- SnVO4 (tin vanadium oxide) in Cmmm: r²SCAN V/N 10.9 Å3/atom
- Sr3TeO6 (strontium orthotellurate) in P21/c: HSE calculated VBM–CBM gap 5.23 eV
- Ti2VO4 (titanium vanadium oxide) in Fdd2, neutral Ti vacancy: r2SCAN+U vacancy-induced change in total magnetic moment 2 μB
- Na2OsO5 (sodium osmium oxide) in Cc: r²SCAN shear modulus G 14 GPa, modulus of elasticity in tension 36 GPa
- NaSr2Ta3O9 (sodium strontium tantalum oxide) in P-3m1, (01-11) face: r²SCAN surface energy per unit area 1.30 J/m^2
- HfAl2Ge (hafnium aluminum germanide) in I-4m2, (112) face, slab: large: r²SCAN E_ad of F using r²SCAN -2.246 eV
- intermetallic Mg2Rh3Zn in Cmmm: RPBE RPBE adsorption energy of O 0.04 eV, ΔE_ads(CO) at the RPBE level -2.06 eV
- Ti2CSb in P63/mmc: r²SCAN shear modulus G 51 GPa, modulus of elasticity in tension 137 GPa